We ran r²SCAN-D4//ωB97X-D3(BJ) on the gas-phase dissociative electron attachment e⁻ + Hf(NH2)2(NMe2) → Hf(NH2)(NMe2) + NH2⁻ (remark: not checked against measurements) and found that its thermochemical reaction threshold ΔE(0 K) is 4.08 eV. When the gas-phase EI fragmentation pathway CS2 + e⁻ → CS + S⁺ + 2e⁻ is calculated with PBE0-D3(BJ)//ωB97X-D3(BJ) (remark: not checked against measurements), the thermochemical reaction threshold ΔE(0 K) is 15.33 eV. We ran r²SCAN-D4//ωB97X-D3(BJ) on the gas-phase dissociative electron attachment e⁻ + CoCl(CO) → Co(CO)⁻ + Cl (remark: not checked against measurements) and found that its thermochemical reaction threshold ΔE(0 K) is 3.69 eV. We ran PBE0-D3(BJ)//ωB97X-D3(BJ) on the polar dissociation of an isolated TiF3(NH3) molecule to TiF3⁻ and NH3⁺ by electron impact (remark: not checked against measurements) and found that its thermochemical reaction threshold ΔE(0 K) is 10.11 eV. We ran PBE0-D3(BJ)//ωB97X-D3(BJ) on dissociative electron attachment to gas-phase MoCl4(NH2) forming NH2⁻ and MoCl4 (remark: not checked against measurements) and found that its thermochemical reaction threshold ΔE(0 K) is 1.57 eV. When the gas-phase EI fragmentation pathway SiHBrI2 + e⁻ → SiHBrI + I⁺ + 2e⁻ is calculated with ωB97M-V//ωB97X-D3(BJ) (remark: not checked against measurements), the thermochemical reaction threshold ΔE(0 K) is 13.31 eV. When the gas-phase ion-pair formation e⁻ + CF2ICF2I → CF2ICFI⁺ + F⁻ + e⁻ (parent molecule: tetrafluoro-1,2-diiodoethane) is calculated with PBE0-D3(BJ)//ωB97X-D3(BJ) (remark: not checked against measurements), the thermochemical reaction threshold ΔE(0 K) is 9.49 eV. We ran B2GP-PLYP-D3(BJ)//ωB97X-D3(BJ) on the gas-phase dissociative electron attachment e⁻ + (CF3)2C=CH2 → CF3CCH2 + CF3⁻ (parent molecule: hexafluoroisobutene) (remark: not checked against measurements) and found that its thermochemical reaction threshold ΔE(0 K) is 2.80 eV. We ran r²SCAN-D4//ωB97X-D3(BJ) on electron ionization of gaseous Mo(OH)2 with neutral loss of Mo(OH) to leave OH⁺ and 2 free electrons (remark: not checked against measurements) and found that its thermochemical reaction threshold ΔE(0 K) is 17.19 eV. When electron ionization of gaseous MoCl4(NH2) with neutral loss of MoCl4 to leave NH2⁺ and 2 free electrons is calculated with CCSD(T)//ωB97X-D3(BJ) (remark: not checked against measurements; some of this molecule's thresholds have a large triples correction), the thermochemical reaction threshold ΔE(0 K) is 13.37 eV. When the gas-phase DI process e⁻ + Co(CO)(NO)(N2) → 2e⁻ + Co(CO)(N2)⁺ + NO is calculated with ωB97M-V//ωB97X-D3(BJ) (remark: not checked against measurements; spin-contaminated), the thermochemical reaction threshold ΔE(0 K) is 7.95 eV. When the gas-phase ion-pair formation e⁻ + GaI → Ga⁺ + I⁻ + e⁻ is calculated with CCSD(T)//ωB97X-D3(BJ) (remark: not checked against measurements), the thermochemical reaction threshold ΔE(0 K) is 6.41 eV. When the gas-phase dissociative ionization e⁻ + SiMe2(OSiMe3)2 → SiMe2(OSiMe3)⁺ + OSiMe3 + 2 e⁻ (parent molecule: octamethyltrisiloxane) is calculated with r²SCAN-D4//ωB97X-D3(BJ) (remark: not checked against measurements), the thermochemical reaction threshold ΔE(0 K) is 11.59 eV. We ran ωB97M-V//ωB97X-D3(BJ) on the reaction Zr(OH)3(g) + e⁻ → Zr(OH)2⁻(g) + OH(g) (remark: not checked against measurements) and found that its thermochemical reaction threshold ΔE(0 K) is 5.09 eV. We ran B2GP-PLYP-D3(BJ)//ωB97X-D3(BJ) on the gas-phase dissociative electron attachment e⁻ + SnH3(NH2) → SnH2(NH2)⁻ + H (remark: not checked against measurements) and found that its thermochemical reaction threshold ΔE(0 K) is 1.26 eV. When the gas-phase dissociative ionization e⁻ + nPrSH → CH3CH2CHSH + H⁺ + 2 e⁻ (parent molecule: 1-propanethiol) is calculated with B2GP-PLYP-D3(BJ)//ωB97X-D3(BJ) (remark: not checked against measurements), the thermochemical reaction threshold ΔE(0 K) is 17.46 eV.